DFT results

CuAlSeS (space group I2<sub>1</sub>2<sub>1</sub>2<sub>1</sub>, orthorhombic) was studied in r2SCAN with spin-orbit coupling, where its valence-band-edge spin splitting calculated with r²SCAN equals 0.000 meV, its linear spin-splitting coefficient at the valence band maximum (r2SCAN) equals 0.07 eV Å, its Rashba character of the spin texture around the valence band maximum in r²SCAN equals 0.00 %, its single-axis spin fraction at the valence band edge in r²SCAN equals 47 % and its overall single-axis fraction of the VBM spin texture (r2SCAN) equals 47 %. Within r2SCAN with spin-orbit coupling, Ba<sub>3</sub>GaSbO<sub>7</sub> (space group I4mm, tetragonal) is found to have a valence-band-edge spin splitting calculated with r²SCAN of 0.000 meV, a Rashba parameter at the VBM (r2SCAN) of 0.00 eV Å, a spin splitting at the bottom of the conduction band with the r2SCAN meta-GGA of 0.000 meV, a CBM Rashba splitting parameter calculated with r²SCAN of 0.03 eV Å and a valley splitting Δ<sub>v</sub> of the valence band edge at the r²SCAN level of 0.000 meV. Y<sub>2</sub>GeCl<sub>2</sub> (space group R-3m, rhombohedral) was studied in r2SCAN with spin-orbit coupling, where its valence-band-edge spin splitting calculated with r²SCAN equals 0.000 meV, its linear spin-splitting coefficient at the valence band maximum (r2SCAN) equals 0.00 eV Å, its Rashba character of the spin texture around the valence band maximum in r²SCAN equals 0.00 %, its spin splitting at the bottom of the conduction band with the r2SCAN meta-GGA equals 0.000 meV and its CBM k-linear spin-splitting strength (r2SCAN+SOC) equals 0.00 eV Å.